First-principles data

Task: estimate the r²SCAN result for a Ga atom (bonded to 4 O; 3.69 Å from the defect) at an O vacancy (charge +2; the missing O was bonded to 1 In, 1 Ga and 1 Zn; nearest metals Zn at 2.0 Å, Ga at 2.3 Å, In at 2.5 Å, Ga at 3.1 Å and Ga at 3.3 Å) in amorphous-phase InGaZnO4 (remark: such values missed their lab check; a learned potential made the glass).
Answer: ⁷¹Ga quadrupolar coupling constant C_Q -9.8 MHz and quadrupole asymmetry parameter η 0.35

Task: estimate the LAK on r2SCAN geometries result for a Ga atom (bonded to 4 O; 2.98 Å from the defect) at interstitial H (charge -1; as a hydroxyl; nearest metals Ga at 2.6 Å, Ga at 2.6 Å, Ga at 2.8 Å, Ga at 2.8 Å and Ga at 2.9 Å) in amorphous-phase Ga2O3 (remark: such values missed their lab check; a learned potential made the glass; metals trap two of the electrons, and in HSE06 such forms are almost never as stable as charge +1).
Answer: ⁷¹Ga quadrupolar coupling constant C_Q -10.9 MHz